Computed values

compound & space group & method & energy to give off solid S [eV per atom] & mass that the first step gives off as S [%] \\
\hline
orthorhombic VCu2KS4 & #40 & r2SCAN+rVV10 & 0.99 & 12.4 \\
trigonal ordered HfSe0.5S1.5 & #164 & rev-vdW-DF2 & 1.55 & 4.5 \\